DFT results

| crystal | symmetry | system | theory | result |
|---|---|---|---|---|
| CuCaTeF | P4/nmm | -1.5% (001) biaxial strain | vdW-DF3-opt2 | total energy per atom referenced to zero strain 2.870 meV atom⁻¹; average in-plane normal stress (+ tensile, − compressive) -1.501 GPa |
| rock salt AlN | - | -3% equibiaxial strain in (110), other strain components zero | LDA | total energy per atom referenced to zero strain 37.22 meV atom⁻¹; average in-plane normal stress (+ tensile, − compressive) -25.68 GPa |
| PdPt3 | I4/mmm | -1.5% (001) biaxial strain | EAM (force field) | total energy per atom referenced to zero strain 5.056 meV atom⁻¹; average in-plane normal stress (+ tensile, − compressive) -3.659 GPa |
| HfSiO4 | I41/amd | -1% uniaxial strain along [110] | PET-MAD-S 1.6 (machine-learned potential) | total energy per atom referenced to zero strain 0.535 meV atom⁻¹; uniaxial stress (+ tensile, − compressive) -1.633 GPa |
| Sn2ScLiO6 | R3 | [0001] axis strained uniaxially by -1.2% | N12 | total energy per atom referenced to zero strain 1.101 meV atom⁻¹; uniaxial stress (+ tensile, − compressive) -2.242 GPa |
| InMgBr2Cl | P4/mmm | [110] axis strained uniaxially by +3% | LDA | total energy per atom referenced to zero strain 2.743 meV atom⁻¹; uniaxial stress (+ tensile, − compressive) 1.183 GPa |
| ZnAlAsS | R3m | -1.2% biaxial strain in the (0001) plane | WC | total energy per atom referenced to zero strain 2.839 meV atom⁻¹; average in-plane normal stress (+ tensile, − compressive) -1.845 GPa |
| YTeBr | Pmmn | +1% (001) biaxial strain | LDA | total energy per atom referenced to zero strain 1.968 meV atom⁻¹; average in-plane normal stress (+ tensile, − compressive) 0.954 GPa |